DFT results

[DFT-r2SCAN] orthorhombic V6MoFe [Cmmm, No. 65]: field gradient Vzz (Mo) = -4.11 ×10²¹ V/m², field gradient's asymmetry (Mo) = 0.98, quadrupole coupling size (Mo) = 2.19 MHz, highest NQR line (Mo) = 0.580 MHz, field gradient Vzz (Fe) = -0.47 ×10²¹ V/m², field gradient's asymmetry (Fe) = 0.47